Calculated properties

* 2H-tungsten ditelluride, freestanding sheet, 4 layers: rVV10 electron affinity (EA) 3.9 eV
* rock-salt PbTe in Fm-3m, (110) surface, 9.3 Å film: HSE06@PBE electron affinity (EA) 3.7 eV [lab value: PbTe (cubic, Fm-3m): electron affinity = 4.6 eV (298 K)]
* ordered BiSbSe1.5Te1.5(010) slab in Cm, 4.2 Å film: HSE06@PBE electron affinity (EA) 3.2 eV
* InBr in Cmcm, sheet, 3 layers: HSE06@PBE electron affinity (EA) 3.0 eV
* ordered In0.5Ga0.5Se in R3m, freestanding sheet, 4 layers: PBE+D3(BJ) (remark: doubtful) electron affinity (EA) 4.4 eV
* Cd2ZnS2Se in Imm2, (010) surface, 12.1 Å film: PBEsol+D3(BJ) electron affinity (EA) 4.3 eV
* ordered Sb2Se1.5Te1.5 in Pmn2_1, freestanding sheet, 1 layer: DFT-LDA electron affinity (EA) 4.4 eV
* AlN in F-43m, (110) surface, 9.3 Å film: RPBE electron affinity (EA) 2.8 eV [lab value: AlN (phase not stated): electron affinity = 1.9 eV (clean surface, approximate)]
* ordered Cd0.5Mg0.5S0.5Se0.5(11-20) slab in P3m1, 6.3 Å film: DFT (PBEsol) electron affinity (EA) 3.7 eV
* ordered Sc0.6In0.4N(110) slab in I4/mmm, 9.2 Å film: DFT (PBEsol) electron affinity (EA) 3.5 eV
* cubic aluminum arsenide(110) slab, 8.1 Å film: PBE0@PBE electron affinity (EA) 3.7 eV [lab value: AlAs (zincblende, F-43m): electron affinity = 3.5 eV (298 K)]
* GeSiN2O(010) slab in Cm, 4.5 Å film: PBE+D3(BJ) electron affinity (EA) 5.6 eV
* W2MoTeS2Se3, sheet: PBE+rVV10L (remark: doubtful) electron affinity (EA) 3.8 eV
* ordered CdSe0.5S0.5(100) slab in Pmn2_1, 8.6 Å film: RPBE electron affinity (EA) 4.1 eV
* monoclinic InGaO3(100) slab in C2/m, 12.7 Å film: DFT-LDA electron affinity (EA) 5.3 eV
* CaGa2As2 in R-3m, (11-20) surface, 8.1 Å film: DFT (PBE) electron affinity (EA) 3.5 eV
* HfSnS4 in C2/m, freestanding sheet, 2 layers: DFT (PBE) electron affinity (EA) 6.3 eV
* ordered Zr0.5Ti0.5O2, (100) surface slab, about 8 Å thick: HSE06 hybrid DFT electron affinity (EA) 3.3 eV
* Al3PAs2 in P3m1, (11-20) surface, 8.0 Å film: optB88-vdW electron affinity (EA) 4.4 eV
* SrCl2 (strontium chloride) in Pnnm, (100)-oriented surface, 16.5 Å film: r²SCAN+D3(BJ)-ATM electron affinity (EA) 2.0 eV
* ordered Hf0.5Ti0.5O2(010) slab in P2_12_12, 5.1 Å film: DFT (PBE) electron affinity (EA) 3.7 eV
* CaCl2 in Fm-3m, (111) surface, 11.5 Å film: r2SCAN meta-GGA electron affinity (EA) 2.0 eV
* AgInGe2O6(11-20) slab in R-3, 5.2 Å film: DFT (PBEsol) electron affinity (EA) 4.8 eV
* LaZnSbO, (100) surface slab, about 8 Å thick (on the ordered crystal's own axes), with P for the outermost Sb: HSE06 hybrid DFT electron affinity (EA) 1.7 eV